DFT results

| Formula | Space group | System | Theory | Result |
|---|---|---|---|---|
| Pt3SSe3Te2 | Cm | neutral Te-on-Se antisite (site 1 of 3), 27-atom cell | r²SCAN+D3(BJ)-ATM | density of electronic states g(E) within roughly 0.4 eV on either side of the Fermi level 0.232 states/eV per atom |
| rock-salt InAs | Fm3̄m | palladium incorporated on the indium sublattice (PdIn), 1 in 16 | GGA-PBEsol | density of electronic states g(E) within roughly 0.4 eV on either side of the Fermi level 0.506 states/eV per atom |
| HfMnSi | Pnma | arsenic incorporated on the silicon sublattice (AsSi), 25% As | r²SCAN | density of electronic states g(E) within roughly 0.4 eV on either side of the Fermi level 0.592 states/eV per atom; spin polarisation near the Fermi level -21.37 %; total magnetization of the cell 9.719 Bohr magnetons; largest local spin magnetic moment μ_spin 2.784 Bohr magnetons |
| Mo₂P₃ | P6̄m2 | - | r²SCAN+D3(BJ) | density of electronic states g(E) within roughly 0.4 eV on either side of the Fermi level 0.199 states/eV per atom |
| L12-ordered Au₃Cu | - | chromium incorporated on the gold sublattice (CrAu), 8.33% Cr | r²SCAN | density of electronic states g(E) within roughly 0.4 eV on either side of the Fermi level 0.283 states/eV per atom; spin polarisation near the Fermi level 4.45 %; total magnetization of the cell 4.295 Bohr magnetons; largest local spin magnetic moment μ_spin 3.834 Bohr magnetons |
| Zr3PdZn8 | Cm | - | r²SCAN | density of electronic states g(E) within roughly 0.4 eV on either side of the Fermi level 0.562 states/eV per atom |
| Ag₅In₃ | P3m1 | - | GGA-PBEsol | density of electronic states g(E) within roughly 0.4 eV on either side of the Fermi level 0.326 states/eV per atom |
| Cu₂Al₃ | P3̄m1 | rhodium incorporated on the aluminum sublattice (RhAl) (6-fold site), 1 in 18 | OFR2 | density of electronic states g(E) within roughly 0.4 eV on either side of the Fermi level 0.257 states/eV per atom |